Calculated properties

Calculations on a sheet of monoclinic Hf3PtS8 (P2/m) (thickness of 2 layers) with HSE12 yield an ionization potential (IP) of 6.99 eV. Calculations on a (10-10)-oriented surface of rhombohedral KLi2AsBr6 (R-3) (7.7-Å-thick slab) with TASK yield an ionization potential (IP) of 6.76 eV. Calculations on the (100) surface of CsCuBr3 (I4/mmm) (11.0 Å film) with HSE yield an ionization potential (IP) of 6.44 eV. With sX-LDA, we obtain for a (110)-oriented surface of cubic TlCl (Fm-3m) (11.2-Å-thick slab) an ionization potential (IP) of 5.83 eV. With GGA-PBEsol, we obtain for a (100)-oriented surface of tetragonal Cs2PdI2Cl4 (I4/mmm) (12.1-Å-thick slab) an ionization potential (IP) of 6.28 eV. Calculations on a (100)-oriented surface of orthorhombic HgZn4S4Se (Imm2) (3.9-Å-thick slab) with HSE yield an ionization potential (IP) of 6.27 eV. With GGA-PBEsol, we obtain for a (100)-oriented surface of tetragonal ZrTiO4 (P-421m) (7.1-Å-thick slab) an ionization potential (IP) of 7.51 eV. With EV93, we obtain for a (11-20) film of TlCdInBr6 (about 10 Å thick) an ionization potential (IP) of 6.60 eV. Calculations on a (11-20)-oriented surface of rhombohedral Cs4RbCuSb2 (R-3m) (12.7-Å-thick slab) with r²SCAN yield an ionization potential (IP) of 1.98 eV. Calculations on the (001) surface of Sc2MoO6 (P42/mnm) (18.5 Å film) with HSE yield an ionization potential (IP) of 5.17 eV. With HSE12s, we obtain for the (001) surface of Ru2ZnO6 (P42/mnm) (9.1 Å film) an ionization potential (IP) of 6.18 eV. With PBEsol+D3(BJ), we obtain for a (100)-oriented surface of triclinic BaSiTe3 (P-1) (16.9-Å-thick slab) an ionization potential (IP) of 4.61 eV.